* ordered ZnSn₀.₅Si₀.₅N₂ in Pc: PET-OMAD-S+D3(BJ) (machine-learned potential) elastic Debye temperature 547.5 K
* TiAgAl₂ in P4/mmm: r2SCAN+D3(BJ)-ATM elastic Debye temperature 424.3 K
* PtPdGeSi in Pmc2₁: GGA-PBEsol elastic Debye temperature 328.3 K
* MgGe₂O₅ in P1̄: MACE-MPA-0 (machine-learned potential) elastic Debye temperature 604.8 K